Simulation summary

formula; case; method; remark; vertical electron affinity [eV]; adiabatic electron affinity (the anion is in loosely held pieces) [eV]; anion vertical detachment energy (the anion is in loosely held pieces) [eV]
gaseous NHBr; name: bromohydridonitrogen; CCSD(T)//ωB97X-D3(BJ); not checked against measurements; 1.26; 1.63; 3.80